{"compound": "CsFeF4", "space_group": "Pmma", "method": "r²SCAN+U", "electron mass (along b) [m_e]": 41, "electron mass (along a) [m_e]": 43}
{"compound": "La1 Ni2 Sb1 Sn1", "space_group": "P4/nmm", "system": "Sn-119 Moessbauer spectrometry", "method": "r²SCAN", "isomer shift against CaSnO3 or SnO2 (Sn) [mm/s]": 1.69, "quadrupole splitting (Sn) [mm/s]": 1.21, "field gradient Vzz (Sn) [×10²¹ V/m²]": -14.5, "field gradient's asymmetry (Sn)": 0.00}
{"compound": "Al1 Mn5 V4", "space_group": "P4/mmm", "method": "r²SCAN", "field gradient Vzz (Al) [×10²¹ V/m²]": -1.03, "field gradient's asymmetry (Al)": 0.00, "quadrupole coupling size (Al) [MHz]": 3.67, "highest NQR line (Al) [MHz]": 1.10}
{"compound": "Br1 Cs1 F6", "space_group": "R3̄", "method": "r²SCAN", "hole mass (in the ab plane) [m_e]": 12, "hole mass (along c) [m_e]": 22}
{"compound": "La1 O1 Sb1", "space_group": "C2/m", "method": "HSE", "calculated band gap with spin-orbit coupling [eV]": 0.00}
{"compound": "ZnCo3(P2O7)2", "space_group": "P21/c", "method": "r²SCAN+U", "mean Bader charge (Zn) [e]": 1.48, "mean Bader charge (Co) [e]": 1.49, "mean Bader charge (P) [e]": 3.88, "mean Bader charge (O) [e]": -1.53}
{"compound": "As1 Ca5 Si2", "space_group": "I4/mcm", "method": "r²SCAN", "elastic constant (C11) [GPa]": 103, "elastic constant (C12) [GPa]": 20.6, "elastic constant (C13) [GPa]": 24.7, "elastic constant (C33) [GPa]": 66.4, "elastic constant (C44) [GPa]": 32.9, "elastic constant (C66) [GPa]": 41.8}
{"compound": "F4 Ir1", "space_group": "Fdd2", "method": "r²SCAN", "electron effective mass [electron masses]": 9.30}
{"compound": "La5 O12 Ti2", "space_group": "C2/m", "method": "r²SCAN", "plasma frequency [eV]": 0.68, "rms Fermi velocity [×10⁵ m/s]": 0.84, "resistivity times mean free path [×10⁻¹⁶ Ω m²]": 101, "lowest plasma frequency [eV]": 0.48, "highest plasma frequency [eV]": 0.78, "resistivity times mean free path along best axis [×10⁻¹⁶ Ω m²]": 82.1}
{"compound": "Zr3Br2Cl4", "space_group": "P3m1", "method": "r²SCAN+rVV10", "formation energy [eV per atom]": -1.85}
{"compound": "Ag1 Cr1 Ga2 Rh4", "space_group": "P4/mmm", "method": "r²SCAN", "calculated band gap [eV]": 0.00}
{"compound": "Ir1 Ni4 Sc5", "space_group": "P4/mmm", "method": "r²SCAN", "states at Fermi level with spin-orbit coupling [per eV per atom]": 0.56, "cohesive energy with spin-orbit coupling [eV/atom]": 5.07}